Task: estimate the PBEsol result for the Mo solute atom at the (111) surface of cubic Ir [Fm-3m, No. 225] (unreconstructed (332) vicinal face, close-packed B ledges with triangular microfacets, 12.5 Å terraces, Mo(ad) in an hcp hollow on the terrace, one per 8.1 Å of ledge).
Answer: z − z(unrelaxed terrace) 1.67 Å and d_min(Mo-Ir) 2.35 Å

Task: estimate the PBEsol result for atomic iodine adsorbed on the (111) surface of cubic Cu [Fm-3m, No. 225] (unreconstructed vicinal (557) surface, close-packed A-type steps (square microfacet), terrace width 12.4 Å, one I per 7.6 Å of step length, I at a mid-terrace fcc hollow site, bound to 3 terrace Cu atoms).
Answer: z − z(unrelaxed terrace) 2.15 Å and d_min(I-Cu) 2.62 Å